MgZn2P2 (P-3m1), (11-20) surface, 7.8 Å film / WC (remark: doubtful: it includes the strain energy of another functional's geometry) / surface formation energy: 0.9 J/m2